First-principles data

r2SCAN+D3 predicts that amorphous Te₀.₇₃₁Ga₀.₁₅S₀.₁₁₉ (remark: a learned potential made the glass) has a per-atom formation energy of -0.114 eV atom⁻¹.
r2SCAN+rVV10 gives amorphous Al₀.₄₁Mg₀.₂₇Hf₀.₁₈Si₀.₁₄O₁.₅₂ (remark: a learned potential made the glass) a mean Born effective charge (BEC) on aluminum atoms of 2.75 e, a mean Born effective charge (BEC) on hafnium atoms of 4.50 e, a mean Born effective charge (BEC) on magnesium atoms of 2.08 e, a mean Born effective charge (BEC) on oxygen atoms of -1.93 e and a mean Born effective charge (BEC) on silicon atoms of 3.26 e.
r²SCAN gives amorphous As27Ge15Se43Te15 (remark: a learned potential made the glass) an εs of 11.932.
r²SCAN predicts that amorphous Co₀.₅₉Ni₀.₂₂Hf₀.₁₉ (remark: a learned potential made the glass; some cells are partly ordered) has a harmonic specific heat at 100 K of 0.186 J/g·K, a harmonic specific heat at 150 K of 0.238 J/g·K, a harmonic specific heat at 200 K of 0.264 J/g·K, a harmonic specific heat at 250 K of 0.277 J/g·K, a harmonic specific heat at 300 K of 0.285 J/g·K and a harmonic specific heat at 400 K of 0.294 J/g·K.